Computed values

With r2SCAN meta-GGA, we obtain for Heusler Ni2VAl(110) (Ni2VAl termination above Ni2VAl) a WF of 4.61 eV.

With r2SCAN meta-GGA, we obtain for ε-Cu3Sn(100) (Pmmn) (Cu3Sn termination above Cu3Sn) a WF of 4.66 eV.

Calculations on NiPd5(001) (P4/mmm) (Pd termination above Pd, Pd and Ni) with r2SCAN meta-GGA yield a WF of 5.09 eV.

Calculations on Ti6Mn5Pt(001) (Immm) (Ti2Mn2 termination above Ti2Mn2) with r2SCAN meta-GGA yield a WF of 4.48 eV.

With r2SCAN meta-GGA, we obtain for hexagonal Laves phase MoBe2(10-11) (a half layer of Mo termination above MoBe) a WF of 4.10 eV.

Calculations on rock-salt scandium monobismuthide(100) (Fm-3m) (ScBi termination above ScBi) with r²SCAN+rVV10 yield a WF of 4.18 eV.

Calculations on hexagonal Laves phase ReBe2(0001) (Re termination above Be) with r2SCAN meta-GGA yield a WF of 4.65 eV.

Calculations on the (010) surface of MnFeSi2 (P21) (ending in FeSi over MnSi) with r2SCAN meta-GGA yield a WF of 4.40 eV.